Task: estimate the HSEsol result for a 2D form of MoSSe.
Answer: theoretical direct gap E_g,dir 2.111 eV

Task: estimate the HSE06@PBE result for HgCd2S2Se [P3m1, no. 156] (external pressure of 0.5 GPa).
Answer: theoretical direct gap E_g,dir 0.960 eV